- ZrNiCuAl(11-20) surface (space group P-6m2), 10.3 Å thin film: r²SCAN work function Φ 4.39 eV
- V2CSn MAX phase(11-20) surface, 6.2 Å thin film: PBEsol calculated bandgap energy 0.00 eV
- Au5Cu, (100) surface slab, approximately 10 Å thick, with Pd on the outermost Au sites: PBEsol work function Φ 5.07 eV
- KNaPdSe2 (space group Cmc21): BEEF-vdW CBM effective mass 0.60 m₀
- La2RhNiB2N2 (space group P-4m2), substitutional Al impurity at the B site, x_Al = 25%: r²SCAN a-axis lattice constant 3.809 Å, lattice parameter c 7.887 Å, avg. dopant–NN distance 1.846 Å, per-atom volume change ΔV/V0 6.158 %
- MnAuAg (space group I4mm): MS-PBEl DOS near EF (about ±0.2 eV) 0.351 states/eV per atom, Fermi-surface average of vF 7.818 10⁵ m/s, spin polarization P close to the Fermi level -19.82 %, maximum local spin moment 4.098 Bohr magnetons
- LiNbWO6 (space group P-421m), (100) surface, 4.7 Å film: optB88-vdW EA 4.24 eV
- TaCrAlC(10-10) surface (space group P63mc), 5.1 Å thin film: AM05 DOS near EF (about ±0.2 eV) 0.793 states/eV per atom, maximum local spin moment 2.487 Bohr magnetons
- MnHfF6 (space group Fm-3m), Y substituting for Hf, 1 in 4: r²SCAN a-axis lattice constant 8.201 Å, mean dopant–neighbour distance over the 6 closest atoms 2.166 Å, per-atom volume change ΔV/V0 -0.307 %
- TaRuFeAl (space group F-43m), neutral Al-on-Fe antisite, 32-atom cell, from the pure elements: PET-OMat-S (machine-learned potential) formation enthalpy 1.12 eV
- SnC6Si (space group I-4): GFN1-xTB (tight binding) harmonic mean of the directional hole effective masses 0.593 m₀, isotropic shear modulus μ (Hill approximation) 170.1 GPa, polycrystalline Young's modulus (Hill) 426.6 GPa, elastic tensor component C11 545.5 GPa, elastic tensor component C12 178.2 GPa, elastic tensor component C13 225.9 GPa
- Ag3Cu4 (space group I4mm): PET-MAD-S 1.6 (machine-learned potential) elastic tensor component C44 64.33 GPa, Poisson's ratio νH in the Hill approximation 0.344
- B3N2As (space group P3m1): r2SCAN+SOC DOS near EF (about ±0.4 eV) 0.075 states/eV per atom
- La3In2(010) surface (space group Immm), 11.1 Å thin film: mBEEF DOS near EF (about ±0.2 eV) 1.084 states/eV per atom
- MgLaYAl (space group F-43m), (110) surface, 5.3 Å film: v2-sregTM DOS near EF (about ±0.2 eV) 1.363 states/eV per atom
- Pd2Cu13 (space group P-1), neutral Cu monovacancy (site 2 of 7), 30-atom supercell: HSEsol DOS near EF (about ±0.4 eV) 0.233 states/eV per atom